Computed values

DD-PBE0 on HSE06 geometries predicts that Tc on In's site in bixbyite In2O3 [Ia-3] (charge +1, spin 3/2, on the In site with 6 O at a mean 2.18 Å, about S6 symmetry, nucleus: Tc with 6 O at 2.04 Å, part of the defect and with the most spin) (remark: transition-metal guests' couplings missed their lab check; the orbital term is left out, and may be large) has an A_iso(⁹⁹Tc) of -320 MHz and a ⁹⁹Tc dipolar hyperfine constant b (A∥ = a + 2b) of 7.99 MHz.